Computed values

[DFT (r2SCAN)] Sn6Ge3Si5 in Cm, #8: lattice parameter a = 18.51 Å, b lattice parameter = 4.210 Å, c-axis lattice parameter = 10.24 Å, β (conventional cell) = 111.8 °
[DFT (PBEsol)] rocksalt cesium hydride in Fm-3m, #225: lattice parameter a = 6.248 Å, volumetric mass density = 3.647 g/cm³, average nearest-neighbor distance = 3.124 Å, average distance d_avg from Cs to the 6 nearest atoms = 3.124 Å [observed: a = 6.38 Å (NaCl type (B1)), density = 3.41 g/cm³ (rock salt, X-ray density)]
[DFT (PBE)] zincblende cadmium telluride: lattice parameter a = 6.595 Å, volumetric mass density = 5.557 g/cm³, average nearest-neighbor distance = 2.856 Å, minimum interatomic distance = 2.856 Å [observed: a = 6.482 Å (zincblende, 298 K), density = 5.87 g/cm³ (zincblende)]
[DFT (PBEsol)] YScIn2N4 in Cm: lattice parameter a = 10.92 Å, b lattice parameter = 3.308 Å, c-axis lattice parameter = 5.667 Å, volumetric mass density = 6.892 g/cm³, average nearest-neighbor distance = 2.280 Å, β (conventional cell) = 99.15 °